First-principles data

We ran HSE06 on r2SCAN+rVV10 geometries on an unsupported 8-cation-layer Hf$_{0.5}$Zr$_{0.5}$O$_2$ (100) slab cleaved from the tetragonal P42/nmc phase (Miller indices for a 3.6 × 3.6 × 5.2 Å cell, alternating Hf and Zr planes, 1 × (3 O → 2 N) per face per 37 Å² cell) (remark: not checked against measurements; the bare film is only metastable; it may have no barrier to the lower form; only metastable) and found that its substitution energy relative to the bare film per 3 O replaced with 2 N, with NH$_3$ as reactant and H$_2$O as product (negative if favourable) is 3.909 eV and its ionization energy shift with respect to the bare film (referenced to the bulk band edge, average of both faces) is -0.96 eV.